Computed values

When the vanadium indium selenide VIn$_{7}$Se$_{8}$ (Pm, No. 6) (middle dopant pair) is calculated with r2SCAN+D3(BJ), the minimum V–V separation is 4.006 Å.